InCdAsS [R3m, #160] by vdW-DF2 => volume 30.3 Å3/atom
AlGaB₂P₄ [Amm2, #38] by vdW-DF2 => volume 16.7 Å3/atom